With DFT (PBEsol), we obtain for triclinic Hg$_{4}$CdZn$_{4}$MgSe$_{4}$Te$_{6}$ (P1) an atomic volume of 29 Å3/atom.
With r2SCAN meta-GGA, we obtain for a neutral V$_{P}$ center (site 5 of 6) in monoclinic Al$_{2}$GaIn$_{3}$P$_{6}$ (Cm) (supercell size: 36 atoms, reference: pure elements) an E$_{f}$ of 3.0 eV.